Calculated properties

InGaZnO₄ quenched into the amorphous state at 3 K ps⁻¹, O atom (bonded to 1 In, 1 Ga and 1 Zn at 1.87 to 2.04 Å), quenched structure 2, no defects | LAK on r²SCAN geometries (remark: such values missed their lab check; a learned potential made the glass) | ¹⁷O NMR quadrupolar coupling parameter C_Q 5.30 MHz